First-principles data

compound  theory  remark  breaking O-Si bond distance at the TS [angstrom]  ν_imag of the transition state (magnitude, slab frozen) [1/cm]  q_ads(TS), net Bader charge [e]  zero-point energy contribution to the forward activation barrier [eV]
the reaction SiIOCH(CH3)2* → CH3CH(CH3)O* + SiI* on Si-terminated C54-TiSi2(111)  rev-vdW-DF2  -  2.09  92  -0.80  -0.03
SiI₂OH* → SiI₂* + OH* on Si-terminated tetragonal MoSi₂(112)  rev-vdW-DF2  the saddle is mainly another motion than the bond's breaking  1.84  39  -0.58  0.00